Simulation summary

Task: estimate the MEAM (force field) result for rhombohedral AlMg (R-3m, rhombohedral).
Answer: mean atomic volume 20 Å³ per atom

Q: What does PBEsol give for tetragonal MoReO6 (P4/mmm, tetragonal) (-2% equibiaxial strain in (001))?
A: The electronic DOS in a window of about ±0.2 eV centered on the Fermi energy is 0.145 states/eV per atom.